formula; symmetry; functional; remark; ΔE_mix vs. Pmmm HfTa3O8 and Pmmm HfTa3Se8 [meV/atom]
HfTa3Se5O3; Pmm2; r2SCAN meta-GGA; doubtful: it includes the strain energy of another functional's geometry; 69.18